1. monoclinic ordered Sr0.25Ca0.75HfO3 [Pm, no. 6]: HSE06 mean atomic volume 13.0 Å^3/atom
2. monoclinic AgSbTe [C2/m, no. 12]: Boltzmann equation in r²SCAN average relative linewidth ⟨Γ/ω⟩ at 300 K from the r2SCAN phonon Boltzmann equation 17.28 %
3. cubic AgMg3Se4 [Pm-3m, no. 221]: r²SCAN+rVV10 total magnetic moment per atom 0.00 μB per atom
4. orthorhombic Mg2OSe [Pmmn, no. 59]: HSE06 calculated electronic band gap 3.57 eV